r2SCAN predicts that O₂P₂Te (space group I4/mmm) has an electronic density of states near the Fermi level (within about 0.2 eV) of 0.227 states/eV per atom.
r2SCAN gives Sc2WMo (space group P4mm) a lattice constant a of 3.229 Å, a cell length c of 7.571 Å, a density of 7.776 g/cm³ and a nearest-neighbor distance averaged over all atoms of 2.783 Å.